Computed values

DFT-r2SCAN predicts that Cs₄Ge₅Si₄ [I4mm, #107] has a net moment of 0.00 μB per atom.
DFT-r2SCAN predicts that TiCo₃Be₂ [P3̄m1, #164] has a net moment of 0.00 μB per atom.
r2SCAN0 predicts that Rb₂NaTmCl₆ [Fm3̄m, #225] (remark: 4f moments left out) has a net moment of 0.00 μB per atom.
DFT-r2SCAN gives FeAl₂O₄ spinel a net moment of 0.00 μB per atom.
r2SCAN+rVV10 predicts that K₂MgHfSe₄ [P2/m, #10] has a net moment of 0.00 μB per atom.
DFT-r2SCAN predicts that SrCeN₂ [P4/nmm, #129] has a net moment of 0.00 μB per atom.
DFT-r2SCAN gives ThPd2Ga [Pnma] a net moment of 0.00 μB per atom.
r2SCAN+U gives Rb₂KMnF₆ [I4/m, #87] (remark: the magnetic order is undecided) a net moment of 0.40 μB per atom.